Simulation summary

Q: What does r2SCAN+rVV10 give for a surface Ti atom (bonded to 5 Si, and to 2 C of the adsorbate; level with the adsorbate-free surface's top heavy atom) beside intact adsorbed Mo(CO)6 on pristine (001) facet of C54-type TiSi2 (adsorbed at a surface density of 0.64 × 10¹⁴ per cm²) (remark: the thin slab distorts; the surface is metastable, as it has a lower form; at best metastable, as a reacted form is lower)?
A: The length of the shortest titanium–silicon bond is 2.59 Å, the maximum Ti–Si bond length is 3.09 Å and the bond length between surface Ti and adsorbate C is 2.13 Å.